Calculated properties

r²SCAN gives Co substituting for Ni in Ni3ZnSi2 in P6/mmm (1 in 18) a density of states within about 0.4 eV of the Fermi level of 0.405 states/eV per atom.
PBEsol predicts that MgScIrPt in P4mm, #99 has a density of states within about 0.4 eV of the Fermi level of 0.261 states/eV per atom.
LAK gives neutral Vac_Se (site 4 of 5) in NbW₃S₃Se₅ in Pm, #6 (24-atom cell) (remark: doubtful: the average over energy may be far from the value at the Fermi level itself, and can even change the other way) a density of states within about 0.4 eV of the Fermi level of 0.168 states/eV per atom.
PBEsol predicts that neutral Vac_Ag in Mg₃AgIn in Pm3̄m, #221 (30-atom cell) has a density of states within about 0.4 eV of the Fermi level of 0.342 states/eV per atom.
SG4 gives W_V in Ti₃VC₂N₂ in P4/mmm, #123 (1 in 4) a density of states within about 0.4 eV of the Fermi level of 0.426 states/eV per atom.
PBEsol gives PtAg5 in P4/mmm a density of states within about 0.4 eV of the Fermi level of 0.386 states/eV per atom.
PBEsol gives Ta₄N₃ in Fmmm, #69 a density of states within about 0.4 eV of the Fermi level of 0.334 states/eV per atom.
PBEsol gives La₂NiCdSb₄ in P4̄m2, #115 a density of states within about 0.4 eV of the Fermi level of 0.442 states/eV per atom.
r²SCAN predicts that Rh_Ti in B2 TiCo (1 in 16) has a density of states within about 0.4 eV of the Fermi level of 0.683 states/eV per atom, a spin polarisation near the Fermi level of 42.00 %, a net spin moment of the cell of 16.04 μB and a largest spin moment on one atom of 1.454 μB.
PBEsol predicts that neutral Gaᵢ in SrPt₂GaGe in P4/nmm, #129 (30-atom cell) has a density of states within about 0.4 eV of the Fermi level of 0.455 states/eV per atom.
PBEsol predicts that As_Ge (site 1 of 3) in La₂Ni₃PtGe₄ in C222, #21 (1 in 12) has a density of states within about 0.4 eV of the Fermi level of 0.608 states/eV per atom.
HSE06 predicts that Hf_Y in MgYRh in P31m, #157 (1 in 9) has a density of states within about 0.4 eV of the Fermi level of 0.481 states/eV per atom.
HSE06 gives neutral Bi_Sn in Ba₃Sn₂BiO₉ in P3̄m1, #164 (30-atom cell) a density of states within about 0.4 eV of the Fermi level of 0.073 states/eV per atom.
r²SCAN predicts that N substituting for O (site 1 of 3) in Yb2Si2O7 in C2/m (7.14% N) (remark: doubtful) has a density of states within about 0.4 eV of the Fermi level of 2.295 states/eV per atom.
r2SCAN+rVV10+SOC gives Pb substituting for Bi in Ti4MoBi in C2/m (1 in 6) a density of states within about 0.4 eV of the Fermi level of 0.780 states/eV per atom.
N12 gives neutral Bᵢ in MgPt₅Ga in P4/mmm, #123 (28-atom cell) a density of states within about 0.4 eV of the Fermi level of 0.650 states/eV per atom.